{"compound": "amorphous In-Ga-Zn oxide (In:Ga:Zn = 4:2:3)", "system": "In atom (bonded to 5 O; 2.62 Å from the defect) at interstitial H (charge +1; as a hydroxyl; nearest metals Zn at 2.5 Å, In at 2.6 Å, Ga at 2.6 Å, In at 3.3 Å and Ga at 3.4 Å)", "method": "LAK on r²SCAN geometries", "remark": "such values missed their lab check, which had only other elements; a learned potential made the glass; includes a lasting rearrangement of the glass", "¹¹⁵In quadrupolar coupling constant C_Q [MHz]": 211}
{"compound": "gas-phase reaction HfEt4 + NH3 → HfEt3(NH2) + C2H6", "method": "transition-state theory on ωB97M(2)//PBE0-D3(BJ)", "remark": "not checked against measurements; the barrier from the reactants' complex may be much higher", "common logarithm of the pseudo-unimolecular rate constant in s⁻¹ at 200 °C with the co-reactant at 100 Pa": -1.3, "common logarithm of the pseudo-unimolecular rate constant in s⁻¹ at 300 °C with the co-reactant at 100 Pa": -0.7, "common logarithm of the pseudo-unimolecular rate constant in s⁻¹ at 400 °C with the co-reactant at 100 Pa": -0.3}
{"compound": "tantalum", "space_group": "Im-3m, cubic", "system": "self-supporting film (orientation (110), thickness 0.7 nm), 3 ML thick", "method": "RPBE on rescaled r²SCAN geometries", "remark": "this method missed its lab check on elements' work functions", "work function [eV]": 4.65}
{"compound": "ZnO", "space_group": "P63mc", "system": "inversion domain boundary of the type IDB* on (11-20), repeated every 29 Å", "method": "TASK on r²SCAN geometries", "remark": "not checked against measurements", "calculated energy gap E_g of the pristine crystal (no fault) [eV]": 2.234}
{"compound": "gas-phase reaction MoOBr4 + NH3 → MoOBr3(NH2) + HBr", "method": "CCSD(T)//PBE0-D3(BJ)", "remark": "not checked against measurements", "enthalpy change of the reaction at 298 K [kJ mol⁻¹]": 14.0}
{"compound": "silicon", "space_group": "Fd-3m, cubic", "system": "brittle cleavage on a (111) plane containing an interstitial fluorine layer, F areal density 1.95 nm⁻², i.e. 1 per 4 in-plane primitive cells, uncharged cell, interlayer spacing 2.36 Å at the cut", "method": "PBEsol on rescaled r²SCAN geometries", "remark": "not checked against measurements; may depend on the slab's thickness; less certain, as the guest may lift the face's reconstruction", "relaxed ΔW_sep per F atom (bulk-to-surface E_seg, negative if embrittling) [eV]": -2.56, "relative change in relaxed cleavage energy compared with the pristine crystal [%]": -28.3, "Griffith work of fracture after relaxation (both fracture surfaces together) [J m-2]": 2.03}
{"compound": "CH3 adsorbed on Ir(111)", "system": "cell cross-section 1.03 nm^2", "method": "r²SCAN+rVV10//rev-vdW-DF2", "average adsorption energy per adsorbate at a coverage of 1.0 nm⁻² (negative if bound) [eV]": -2.16, "average adsorption energy per adsorbate at a coverage of 3.9 nm⁻² (negative if bound) [eV]": -2.14, "average adsorption energy per adsorbate at a coverage of 5.8 nm⁻² (negative if bound) [eV]": -2.12, "average adsorption energy per adsorbate at a coverage of 7.8 nm⁻² (negative if bound) [eV]": -2.08, "average adsorption energy per adsorbate at a coverage of 8.7 nm⁻² (negative if bound) [eV]": -1.98, "average adsorption energy per adsorbate at a coverage of 9.7 nm⁻² (negative if bound) [eV]": -1.87}
{"compound": "electron ionization of gaseous AlH(OH) with neutral loss of AlH to leave OH⁺ and 2 free electrons", "method": "CCSD(T)//ωB97X-D3(BJ)", "remark": "not checked against measurements", "thermochemical threshold at 0 K [eV]": 16.94}
{"compound": "a 5-atom Ir cluster on Ru(0001)", "system": "lowest heaped or upright form", "method": "r²SCAN+rVV10", "shortest Ir-Ir distance in the cluster [angstrom]": 2.45, "d_min to surface Ru [angstrom]": 2.38, "overall charge state of the cluster from Bader charge analysis [e]": -0.98, "net spin magnetization of the cluster by Hirshfeld partitioning [Bohr magnetons]": 0.0, "cluster–support adhesion energy, E_adh (gas-phase cluster fixed in the adsorbed geometry as reference, positive for binding) [eV]": 17.00}
{"compound": "W(110) with 3.5 Cl/nm² on the terrace", "system": "etch step *WOCl + *Cl → WOCl2(g) (the W is an adatom, and takes Cl from the terrace), 1.13 nm^2 surface supercell", "method": "r²SCAN+rVV10", "remark": "not checked against measurements; the open-shell product is less sure", "overall activation barrier including product desorption (maximum energy increase from any state to a subsequent one) [eV]": 6.34}
{"compound": "Co adatom on a free-standing 1H-WSe2 monolayer containing a single top-layer Se vacancy", "system": "adsorption site on approach from below", "method": "r²SCAN+rVV10", "remark": "this method missed its lab check", "z (mid-plane of the sheet = 0) [angstrom]": -2.65}
{"compound": "the gas-phase reaction SiCl3(NEt2) → SiCl2(NEt2) + Cl", "method": "a collision-limit estimate on ωB97M(2)//PBE0-D3(BJ)", "remark": "not checked against measurements", "upper bound on log10(k∞/s⁻¹) at 200 °C": -34.0, "upper bound on log10(k∞/s⁻¹) at 300 °C": -25.0, "upper bound on log10(k∞/s⁻¹) at 400 °C": -18.7}